{"formula": "PdSnSe2", "sg": "R-3m, rhombohedral", "xc": "DFT-PBEsol", "remark": "without LO-TO splitting", "top optical phonon [cm-1]": 149}
{"formula": "BaGa2SiN4", "sg": "I-42m, tetragonal", "xc": "DFT-r2SCAN", "remark": "without LO-TO splitting", "top optical phonon [cm-1]": 810}
{"formula": "FePdPt2", "sg": "P4/mmm, tetragonal", "case": "uniaxial strain ε = -0.75% along [110]", "xc": "PET-OMat-S (machine-learned potential)", "remark": "without LO-TO splitting", "top optical phonon [cm-1]": 205}
{"formula": "Sc3AgIn2", "sg": "P4/mmm, tetragonal", "xc": "PET-OMat-S (machine-learned potential)", "remark": "without LO-TO splitting", "top optical phonon [cm-1]": 198}
{"formula": "Ag2Zn", "sg": "I4/mmm", "case": "+1.2% biaxial strain in the (100) plane", "xc": "DFT-r2SCAN", "remark": "without LO-TO splitting", "top optical phonon [cm-1]": 164}
{"formula": "BaMgIn3", "sg": "I-4m2, tetragonal", "xc": "DFT-HSE06", "remark": "without LO-TO splitting", "top optical phonon [cm-1]": 191}
{"formula": "Cu4MnSe4", "sg": "I-42m", "case": "at 8 GPa", "xc": "DFT-PBEsol", "remark": "without LO-TO splitting", "top optical phonon [cm-1]": 295}
{"formula": "BeZnS2", "sg": "Pmn21", "xc": "PET-MAD-S 1.6 (machine-learned potential)", "remark": "without LO-TO splitting", "top optical phonon [cm-1]": 588}
{"formula": "HfTiOS", "sg": "R3m", "xc": "MACE-MPA-0 (machine-learned potential)", "remark": "without LO-TO splitting", "top optical phonon [cm-1]": 303}
{"formula": "Ca2ZnGa", "sg": "Fm-3m, cubic", "case": "constrained to the Ca2AuGa lattice", "xc": "DFT-PBEsol", "remark": "without LO-TO splitting", "top optical phonon [cm-1]": 199}
{"formula": "HfTi2SiC4", "sg": "P3m1, trigonal", "xc": "SevenNet-0 (machine-learned potential)", "remark": "doubtful: it relaxed to a cell whose proportions differ from the given one's by over 8%; without LO-TO splitting", "top optical phonon [cm-1]": 727}
{"formula": "AuSnBi", "sg": "P3m1, trigonal", "xc": "DFT-HSE06", "remark": "without LO-TO splitting", "top optical phonon [cm-1]": 133}
{"formula": "W3Ti", "sg": "Pm-3n, cubic", "xc": "PET-OMAD-S (machine-learned potential)", "remark": "without LO-TO splitting", "top optical phonon [cm-1]": 298}
{"formula": "Ba2IrO4", "sg": "I4/mmm", "case": "-1% biaxial strain in the (110) plane", "xc": "DFT-HSE06", "remark": "without LO-TO splitting", "top optical phonon [cm-1]": 594}
{"formula": "spinel MgV2O4", "sg": "Fd-3m", "case": "+3% biaxial strain in the (001) plane", "xc": "DFT-r2SCAN", "remark": "not the ground state; doubtful: the result may have an error that comes from the set-up or the analysis; without LO-TO splitting", "top optical phonon [cm-1]": 677}
{"formula": "In2Al2N3P", "sg": "Cm, monoclinic", "case": "uniaxial strain ε = +1.5% along [001]", "xc": "DFT-r2SCAN", "remark": "without LO-TO splitting", "top optical phonon [cm-1]": 682}